Calculated properties

r²SCAN gives the (100) surface of Sr3Nb2O7 (Cmcm) a surface energy of 0.83 J/m². r²SCAN gives the (210) surface of TiW (Fd-3m) a surface energy of 2.65 J/m². r²SCAN gives the (0001) Ca7Cu16MnS16 surface (P-3m1, no. 164) a surface energy of 0.43 J/m². r²SCAN gives the (010) Sc2Mn3Ir surface (C2/m, no. 12) a surface energy of 1.80 J/m². r²SCAN gives the (100) TaBe12 surface (I4/mmm, no. 139) a surface energy of 2.53 J/m². r2SCAN+rVV10 predicts that the (11-22) Zr5Sn3 surface (P63/mcm, no. 193) has a surface energy of 1.78 J/m². r²SCAN gives the (211) surface of Co4Au5 (I4/mmm) a surface energy of 1.20 J/m². r²SCAN predicts that the (10-1) TaNb5C6 surface (C2/m, no. 12) has a surface energy of 1.58 J/m². r²SCAN predicts that the (105) TaVW surface (I4mm, no. 107) has a surface energy of 3.01 J/m². r²SCAN gives the (11-2) Ba3Zn2P4 surface (C2/m, no. 12) a surface energy of 0.61 J/m². r²SCAN predicts that the (001) SrRhSi2 surface (Cmcm, no. 63) has a surface energy of 1.07 J/m². r2SCAN+rVV10 predicts that the (100) KSbP2Se6 surface (P21, no. 4) has a surface energy of 0.27 J/m². r2SCAN+rVV10 predicts that the (010) Sr2Ga2O5 surface (Pbca, no. 61) has a surface energy of 1.43 J/m². r²SCAN predicts that the (112) BaSm2FeTe5 surface (I4/mcm, no. 140) has a surface energy of 0.40 J/m². r²SCAN gives the (111) ordered Tl3Te1.5S0.5 surface (P21/c, no. 14) a surface energy of 0.13 J/m². r²SCAN predicts that the (102) surface of MgSiAsP (I212121) has a surface energy of 0.82 J/m².